DFT results

Within SevenNet-0 (machine-learned potential), F-site Br (site 3 of 3) in AgF₅Mg₂ (Cmcm, No. 63) (1 in 30) is found to have a substitution energy of 2.77 eV.